First-principles data

rutile SnO2 (space group P42/mnm), N on O's site, charge +2, spin 1/2, about C1 symmetry, nucleus: O with 1 N at 1.40 Å and 3 Sn at 2.20 to 2.44 Å, 1.4 Å from the atom with the most spin | HSE (remark: this charge is never the stable one) | p-projected spin magnetization within the atom's PAW sphere: 0.072 electrons
beta-Ga2O3 (space group C2/m), B on Ga's site, tetrahedral Ga site, neutral, B relaxed off the site, 1e20 defects/cm³ | r2SCAN + T-matrix and Boltzmann transport (remark: this method missed its lab check) | mean phonon-defect scattering rate at 1.5 THz (force-constant perturbation only): 1.5 ns⁻¹ | mean phonon-defect scattering rate at 2 THz (force-constant perturbation only): 5.2 ns⁻¹ | mean phonon-defect scattering rate at 3 THz (force-constant perturbation only): 31 ns⁻¹ | mean phonon-defect scattering rate at 4 THz (force-constant perturbation only): 57 ns⁻¹ | mean phonon-defect scattering rate at 6 THz (force-constant perturbation only): 79 ns⁻¹
amorphous HfO₂ with 6.7 OH/nm², reaction [C5H7O2]* + HfCp2Cl2 → Cl* + [C5H7O2]Hf(C5H5)2Cl* (HfCp2Cl2 = dichlorobis(cyclopentadienyl)hafnium) at a full inhibitor layer of acetylacetone (enol) (bound by Hacac + OH* → C5H7O2* + H2O; 3.3 per nm²), 1.19 nm² cell | HSE06-D3(BJ)//r2SCAN+rVV10 (remark: not checked against measurements; from a constrained structure, not a true saddle; one patch of a glass that a learned potential made) | ΔE_TS (vs. separated reactants): 1.47 eV | activation barrier relative to the adsorbed state: 2.28 eV
Nb-doped polar orthorhombic (Pca2_1) Hf₀.₅Zr₀.₅O₂ with Nb on 12.5% of the cation sites and compensating vacancies on 3.12% of the cation sites, stress-free, one quasi-random Zr14Hf13Nb4O64 cell, single domain, axis 1 the long one and 3 along the polarization as counted from fluorite | r2SCAN+rVV10 | frozen-ion piezoelectric stress coefficient e33: 0.62 C m⁻² | internal-strain part of the piezoelectric stress constant e33: -2.54 C m⁻² | clamped-ion elastic modulus C33: 431 GPa
InGaZnO4 (space group P2/m), W on In's site next to a vacancy of Ga, Ga and Zn ordered in rows, charge +1, spin 1/2, on the In site with 6 O at a mean 2.19 Å, about C1 symmetry, nucleus: Zn with 4 O at 1.94 to 2.00 Å, 1.97 Å from the atom with the most spin | DD-PBE0 on HSE06 geometries (remark: not fully relaxed) | C_Q(⁶⁷Zn): -11.0 MHz | integrated spin magnetization in the atom's Voronoi volume: 0.009 electrons
ZrO₂ (zirconium(IV) oxide) (space group Pca2₁, orthorhombic), Gd at the Zr position | DD-RSH-CAM (remark: this method missed its lab check; 4f levels left out) | (+/-) charge transition level above the VBM: 1.47 eV | (+/-) charge transition level below the CBM: 5.00 eV
Mo (space group Im-3m), F-O pair (F off-centre on a vacant Mo site and interstitial O), 108-site supercell, 2.43 Å apart, sharing no host neighbours, F beside 5 Mo, O beside 5 Mo | r²SCAN | relaxation volume difference ΔΩ_rel (pair minus sum of isolated defects): -5.9 Å^3 | maximum host-atom displacement: 0.18 Å | net Bader charge of fluorine: -0.78 e | minimum F-Mo distance: 2.14 Å | offset Δr(F) from the lattice site: 1.12 Å | net Bader charge of oxygen: -1.18 e
gas-phase ion-pair dissociation e⁻ + SbH₂Cl → SbH₂⁺ + Cl⁻ + e⁻ | CCSD(T)//ωB97X-D3(BJ) (remark: not checked against measurements) | 0 K thermochemical threshold energy: 8.25 eV
gas-phase dissociation HfCp2(NH2) → HfCp2 + NH2 | ωB97M-V//ωB97X-D3(BJ) (remark: not checked against measurements; a ground state's spin is unsure) | dissociation energy at 0 K: 4.63 eV
fluorinated α-Al2O3(0001), with 15.3 F per nm², reaction Al* + CH3CN(g) → Al(CH3CN)* at a top Al atom (originally bonded to 3 O and 3 F), 1.37 nm² cell | RPBE//r2SCAN+rVV10 (remark: not checked against measurements; a state may be metastable) | reaction energy for uptake of the ligand: 0.88 eV
gaseous Hf(C5H5)2(OMe)Cl, from the crystal with space group Pbca, 8 formula units per primitive cell, hypothetical packing copied from the Ti analogue | rev-vdW-DF2 | molecular dipole moment: 3.43 D | mean distance between bonded hafnium and chlorine atoms: 2.422 Å | mean distance between bonded hafnium and oxygen atoms: 1.929 Å | mean distance between bonded hafnium and carbon atoms: 2.525 Å
amorphous hydrogenated silicon carbonitride (a-SiCN:H) containing 39 at.% hydrogen (Si₃₆N₂₂C₂₈H₅₄ model), reaction Si-N + HF → Si-F + H-N of one molecule with one Si-N bond, at one 1.77 Å bond picked as typical, with the attacked Si bonded to 1 N and 3 C, and the leaving N to 3 Si at angles of 113° and 119° to the bond | r2SCAN on r2SCAN+rVV10 geometries (remark: the same calculation in r2SCAN+rVV10 missed its lab check on reaction energies; the glass is a bond-switching model) | reaction energy ΔE referenced to the isolated molecule and the bare glass, negative if favorable: 0.03 eV